compound & space group & case & theory & calculated bandgap energy [eV] & experiment \\
\hline
TiRuO3 & R-3 & - & HSE06 & 1.63 & - \\
Cs₃AsO₄ (cesium orthoarsenate) & No. 173 & on the lattice of Tl3AsO4 & HSE06 & 4.06 & - \\
Si₃GeTe₄I₄ & No. 1 & - & BEEF-vdW & 0.92 & - \\
TiCr₂Mn & No. 216 & - & LAK & 0.00 & - \\
Zr₂CuH₂ & No. 139 & on the lattice of Zr2PdH2 & HSE06 & 0.00 & - \\
CaPdF₆ & No. 225 & +1% biaxial strain in the (111) plane & HSE06 & 4.33 & - \\
InAlN2 & R3m & +1.6% biaxial strain in the (10-10) plane & HSE06 & 1.73 & Al0.5In0.5N (alloy, wurtzite, P63mc): optical gap = 2.56 eV (film, sputtered on sapphire, degenerate n-type 10^20-10^21 cm-3, Burstein-Moss shifted) \\
K2Na2SnO4 & C2/m & - & r2SCAN50 & 5.73 & - \\